Calculated properties

compound  symmetry  system  functional  averaged surface energy E_surf [J/m²]  mean surface stress (fxx + fyy)/2 (tension positive) [N/m]
orthorhombic Ir₂Mg₂PdY₃Zn  Amm2  (001)-oriented surface, top layer a half-occupied layer of Zn, then 2 Mg and, on the other side, top layer a half-occupied layer of Zn, then 2 Y  DFT-r2SCAN  1.24  1.5
cubic PaPt₅  F-43m  (110)-oriented surface, top layer 2 Pt, then PaPt₃ and, on the other side, top layer PaPt₃, then 2 Pt  DFT-r2SCAN  1.79  1.2
TaCr2  P63/mmc  (0001) surface, ending in Ta over Cr and, on the other side, ending in 3 Cr over Ta  DFT-r2SCAN  3.68  3.7
orthorhombic AuIr₂Zn₃  Cmmm  (010)-oriented surface, top layer AuZn, then Ir and, on the other side, top layer Ir, then Zn  DFT-r2SCAN  1.78  3.0
tetragonal HfMg₃Rh₄  P4/mmm  (100)-oriented surface, top layer Mg₂Rh₂, then MgHfRh₂ and, on the other side, top layer MgHfRh₂, then Mg₂Rh₂  DFT-r2SCAN  1.87  1.5
Ca2MnPt3  R-3m  (0001) surface, ending in Mn over Ca and, on the other side, ending in Ca over 3 Pt  DFT-r2SCAN  1.30  2.0
eta-CFe₆W₆  -  (110)-oriented surface, top layer W₂Fe₃C, then Fe and, on the other side, top layer Fe, then 2 W  DFT-r2SCAN  3.20  2.6
Ba9Nb10O30  P-1  (001) surface, ending in Nb5O10 over Ba5O5 and, on the other side, ending in Ba4O5 over Nb5O10  DFT-r2SCAN  1.14  1.8